First-principles data

Ge(100)-(2×1) with one SH and one H on each dimer, all SH on the same side of the dimer row, etch step (*Ge)2(*GeH)Ge(SH) + HF(g) + H2O(g) → (*Ge)2(*GeH)GeF + H2O(g) + H2S(g) (HF replacing SH, with H2O as the proton's relay), site atom Ge initially bonded to S (2.26 Å) and three Ge (2.45, 2.46, 2.50 Å), 1.28 nm² supercell | transition-state theory on ωB97M-V//r²SCAN+rVV10 (remark: r2SCAN+rVV10 missed its lab check on barriers) | log10 of the unimolecular rate constant in s⁻¹ at 25 °C, adsorbed state to transition state: -9.4 | log10 of the unimolecular rate constant in s⁻¹ at 250 °C, adsorbed state to transition state: -0.4 | log10 of the unimolecular rate constant in s⁻¹ at 600 °C, adsorbed state to transition state: 4.4
Ga-Zn-O in the amorphous phase (Ga:Zn at. ratio 1:2), Zn atom (bonded to 4 O; 3.60 Å from the defect) at interstitial H (charge -1; as H on metal; nearest metals Ga at 1.7 Å, Zn at 1.7 Å, Ga at 2.6 Å, Zn at 2.9 Å and Zn at 3.3 Å) | LAK on r²SCAN geometries (remark: such values missed their lab check; a learned potential made the glass; usually not the lowest form at this charge) | ⁶⁷Zn C_Q: -20.1 MHz
wurtzite-structure AlN containing 4.17 at.% indium and 4.17 at.% lutetium relative to total cations, σ = 0, Al44In2Lu2N48 SQS (one configuration), lowest path found for P reversal of 48 f.u., no constraint on the path | r²SCAN+rVV10 (remark: not checked against measurements) | polarisation switching barrier: 85.1 meV per formula unit
a bilayer of PtSSe (S-Pt-Se from the bottom) on HfS2 in AbC BcA stacking, sites lettered from the bottom, anions in capitals, strained to a common lattice | HSE06-D3(BJ) on r²SCAN+rVV10 geometries (remark: not checked against measurements; sensitive to the layer spacing, which this method didn't relax) | total energy relative to the AbC AbC-stacked bilayer: 36.88 meV per unit cell
CdI2-type HfS2, substitutional Pd on the Hf site, chemical potentials referenced to the elemental phases | rev-vdW-DF2 with HSE06 band edges (remark: not checked against measurements) | defect formation energy at mid-gap: 4.85 eV | thermodynamically stable charge state at E_F = E_VBM + E_g/2: 0.00 e
c-BN, defect pair of substitutional Si on the B site and substitutional C on the N site, charge +1, spin 1/2, about C3v symmetry, nucleus: B with 4 N at 1.56 Å, 2.83 Å from the atom with the most spin, mean of 3 alike | r²SCAN on HSE06 geometries (remark: probably depends on the cell's size) | boron-11 quadrupole coupling constant (QCC): 0.06 MHz | net spin within the atom's Voronoi cell: -0.003 electrons
hydroxylated anatase TiO2(001), with 4.7 terminal OH per nm², reaction OH* + MeOH → OMe* + H2O (surface group's replacement), 1.28 nm² cell | r²SCAN+rVV10 (remark: not checked against measurements) | activation energy with respect to the adsorbed reactant: 0.42 eV | ΔE_TS with reactants at infinite separation as reference: -0.41 eV | ΔE‡_rev (adsorbed products): 0.21 eV | overall energy barrier including desorption (largest rise from any state to a later one): 0.61 eV
W(C6H6)2* dissociation into W(C6H6)* and C6H6* on W(110) | harmonic transition-state theory on optB88-vdW//rev-vdW-DF2 (remark: the same calculation in rev-vdW-DF2 missed its lab check on barriers; an adsorbate's ring lies on the surface, and has nearly left its metal; the path may rise further; only an estimate, as no saddle converged) | log₁₀(k_−1/s⁻¹), reverse step, per site with θ = 1 for each reacting adsorbate, T = 300 °C: -31.6
Rh [#225], (111) cleavage with Y replacing Rh atoms at the fracture plane, yttrium sheet concentration 4.0/nm², equivalent to 1 in every 4 primitive planar cells, neutral supercell, split at an interlayer distance of 2.19 Å | r2SCAN (remark: not checked against measurements; r2SCAN probably overstates the clean faces' magnetism) | relaxed cleavage energy (sum over both faces): 3.67 J m-2
aminated monoclinic HfO2(001), with 3.8 bridging NH2 and 3.8 bridging OH per nm², then modified (added HCl: 1.9 per nm²), recoil ejection of HfCl from the surface, HfCl with its shared ligands kicked outward normal to the surface, its Hf bonded to 6 surface O atoms and its Cl atoms making 1 bonds to surface Hf, Hf 3.18 Å under the uppermost atom, 1.06 nm², 0 K | PBEsol on r²SCAN geometries (remark: not checked against measurements) | frozen-geometry removal energy E_rem of neutral HfCl: 22.78 eV
oxygen vacancy in amorphous indium–tin–zinc oxide (In:Sn:Zn atomic ratio 1:1:1), averaged over sites | HSE06 (remark: a learned potential made the glass; probably too shallow; leaves out levels buried in the valence band, so may be too shallow; some of its traps are shallow in r2SCAN, and may ionise in a larger cell) | occupied Kohn-Sham defect level with respect to the conduction band edge, charge 0: -0.85 eV
Ga-site Sn with added F close to the a-Al2O3/a-InGaZnO4 interface, within non-crystalline InGaZnO4, 0.6 Å from interface no. 1 | HSE06 (remark: one site in one model; includes a wider rearrangement of the stack; not checked against measurements) | binding energy versus interstitial F 6.3 Å into amorphous InGaZnO4, positive if bound, p-type limit with E_F at the a-InGaZnO4 VBM: 1.25 eV